DFT results

According to PBEsol, a thin film exposing the (111) face of Pd2Ni6N (about 8 Å thick (on the ordered crystal's own axes), with V for the outermost Ni) has a vacuum work function of 4.96 eV.